Calculated properties

HSE06 ΔSCF run on amorphous Al2O3/amorphous In3GaZn2O8 heterostructure, Al atom (bonded to 5 O at 1.79 to 1.94 Å; 2.3 Å from the defect's centre; 5.5 Å into the amorphous Al2O3 from the other interface) at an O vacancy (charge 0; 4.2 Å into the amorphous Al2O3 from the interface) in a stack (remark: atoms' shifts narrowly missed their lab check; one small model of the interface; the frozen core made Al's shifts 12% off in test molecules) finished: core-level Al 2p binding-energy shift (relative to the mean line inside the amorphous Al2O3 without the defect) = -0.04 eV
r²SCAN run on H_i in a-In-Si-O (In:Si = 14:1), charge -1, as a hydroxyl whose O is bonded to In at 2.35 Å, In at 2.41 Å, In at 2.41 Å, with the next O 1.86 Å from H (remark: a learned potential made the glass; this method's wavenumbers just missed their lab check) finished: harmonic O-H stretch wavenumber = 3362 cm-1, O-H bond length = 0.983 Å, Bader charge of H = 0.58 e
ωB97M-V//ωB97X-D3(BJ) run on gas-phase ligand exchange MoCp2Cl2 + AlCl3 → MoCpCl3 + AlCpCl2 (remark: not checked against measurements; spin-contaminated) finished: transition-state enthalpy at 298 K (relative to the separated reactants, singlet path, step 2 of 2) = 79.8 kJ/mol
r2SCAN+rVV10 run on freestanding (001)-oriented monoclinic ZrO2 (P21/c) thin film with a thickness of 6 cation layers, 2×1 cell, bare, doped with 2 In for Zr and 1 O vacancy per 54 Å² cell, dopants in the middle layers (remark: not checked against measurements; the doped film is only metastable) finished: mean change on doping in the bond vectors of cation layer 1 (counted from the surface, mean of both faces) = 0.14 Å, mean change on doping in the bond vectors of cation layer 2 (counted from the surface, mean of both faces) = 0.18 Å, mean change on doping in the bond vectors of cation layer 3 (counted from the surface, mean of both faces) = 0.32 Å